First-principles data

| Formula | Space group | System | Theory | Result |
|---|---|---|---|---|
| molybdenum tungsten sulfide (MoWS4) | - | atomically thin sheet | LDA | calculated E_gap 1.85 eV |
| KRb3Se2Br6Cl6 | R3m | platinum replacing selenium (PtSe) (site 2 of 2), substituted fraction x = 1/4 | revTPSS | calculated widest band gap in the vicinity of the Fermi level 1.823 eV; calculated energy gap between occupied and unoccupied states 1.823 eV |
| cerium trialuminide (CeAl3) | - | film, in (111) orientation,, ≈10 Å thick, Ce → La substitution at the outermost Ce sites | r2SCAN | vacuum work function 3.15 eV |
| cobalt blue (CoAl2O4) | - | zinc replacing cobalt (ZnCo), substituted fraction x = 1/4 | vdW-DF | net spin magnetic moment per cell 3 Bohr magnetons; largest local magnetic moment (spin contribution) 2.591 Bohr magnetons |
| Co-Au-In-Al compound CoAuIn2Al2 | R-3m | (11-20) face, 8.4-Å-thick slab | r2SCAN | γ_surf 1.12 J m-2 |
| SnSi5C6 | P3m1 | neutral Si vacancy (site 4 of 5), 48-atom cell, from the pure elements | PBEsol | E_form 7.44 eV |
| CoPd | - | (11-20) film, about 8 Å thick | AM05 | vacuum work function 4.56 eV |
| Na-Y-Bi compound NaYBi | I4/mmm | - | PBE | unit-cell parameter a 4.487 angstrom; cell length c 17.60 angstrom |